Simulation summary

monoclinic HfO2(001) after amination to coverages of 3.8 nm⁻² bridging NH2 and 3.8 nm⁻² bridging OH, reaction Mo(CO)6 → MoC6O6* (in which its C bonds to the surface's O), surface cell area 1.06 nm², p = 10 Pa
functional: transition-state theory on ωB97M-V//r2SCAN+rVV10
remark: r2SCAN+rVV10 missed its lab check on sticking probabilities; the product can fall back, so it assumes a further step that takes 1 s; the slab has a lower form; with estimated vibrations
log10 of the site-normalized net reaction rate in s⁻¹ at 150 °C, with competing channels neglected: -11.9
log10 of the site-normalized net reaction rate in s⁻¹ at 250 °C, with competing channels neglected: -12.4
log10 of the site-normalized net reaction rate in s⁻¹ at 350 °C, with competing channels neglected: -12.8
log10 of the site-normalized net reaction rate in s⁻¹ at 450 °C, with competing channels neglected: -13.0